DFT results

crystal  system  method  remark  ¹⁷O C_Q [MHz]
amorphous InGaZnO4 of low density (5.53 g/cm³)  O atom (bonded to 1 In, 1 Ga and 2 Zn; 2.47 Å from the defect) at an O vacancy holding two H (charge 0; as two H on metals; the missing O was bonded to 4 In; nearest metals In at 2.1 Å, In at 2.3 Å, In at 2.3 Å, In at 2.5 Å and Zn at 3.5 Å)  LAK on r²SCAN geometries  such values missed their lab check; a learned potential made the glass; the structure isn't a minimum in HSE06  3.08